Task: estimate the r2SCAN+rVV10 result for a surface Zr atom (bonded to 6 O, and to N of the adsorbate; 1.5 Å below the adsorbate-free surface's top heavy atom; one of 2 alike) beside the adsorbed product of the step O-H* + ZrCp(NMe2)3 → O-Zr(C5H5)(NMe2)2* + HNMe2 on hydroxylated monoclinic ZrO2(-111), with 4.5 bridging OH per nm² (coverage 0.75 per nm²) (remark: the product may have lower forms).
Answer: shortest bond length Zr-O 2.08 Å, longest bond length Zr-O 2.30 Å and bond length Zr-N (to the adsorbate) 2.43 Å